Calculated properties

Q: What does r²SCAN+rVV10 on rescaled r²SCAN geometries give for N bound to a monovacancy in niobium metal (Nb) (Im-3m) (equilibrium vacancies, 1 bar NH$_{3}$ + 1 bar H$_{2}$, compound formation excluded) (remark: not checked against measurements; beyond the dilute limit, so only a formal value)?
A: The log₁₀ solubility of N (N/host atomic ratio) at 400 °C is 0.1 and the log₁₀ solubility of N (N/host atomic ratio) at 800 °C is 1.3.

Task: estimate the RPBE on rescaled r²SCAN geometries result for N bound to a monovacancy in vanadium metal (V) (Im-3m) (equilibrium vacancies, 1 bar NH$_{3}$ + 1 bar H$_{2}$, compound formation excluded) (remark: not checked against measurements; run without spin, though r2SCAN would give the crystal moments; a site further from the vacancy may bind it more).
Answer: log₁₀ solubility of N (N/host atomic ratio) at 100 °C -4.6

Task: estimate the RPBE on rescaled r²SCAN geometries result for the point defect $\mathrm{N_{i}}$ in palladium (Pd) (Fm-3m) (in equilibrium with N$_{2}$ at 1 bar, compound phases excluded) (remark: the same calculation in r2SCAN missed its lab check on heats of solution; run without spin, though r2SCAN would give the crystal moments).
Answer: log₁₀ solubility of N (N/host atomic ratio) at 100 °C -26.7, log₁₀ solubility of N (N/host atomic ratio) at 400 °C -16.6 and log₁₀ solubility of N (N/host atomic ratio) at 800 °C -11.8

Q: What does DFT-r2SCAN give for N bound to a monovacancy in zirconium (Zr) (P6$_{3}$/mmc) (equilibrium vacancies, 1 bar NH$_{3}$ + 1 bar H$_{2}$, compound formation excluded) (remark: not checked against measurements; a site further from the vacancy may bind it more; beyond the dilute limit, so only a formal value)?
A: The log₁₀ solubility of N (N/host atomic ratio) at 100 °C is 11.2, the log₁₀ solubility of N (N/host atomic ratio) at 400 °C is 7.2 and the log₁₀ solubility of N (N/host atomic ratio) at 800 °C is 5.5.